First-principles data

Al5P3Sb2 [R3m]
functional: DFT-PBEsol
remark: doubtful
static dielectric constant: 12.0

MgZn2In2O6 [R3m], (11-20)-plane biaxial strain: +2%, cell clamped out of plane
functional: DFT-PBEsol
remark: doubtful
static dielectric constant: 14.1